Computed values

Q: What does r2SCAN give for S trapped at a vacancy in Al (Fm-3m) (S next to 9 Al)?
A: The shortest S-Al distance is 2.40 Å and the distance of S from the nearest ideal Al site (a vacated one) is 0.67 Å.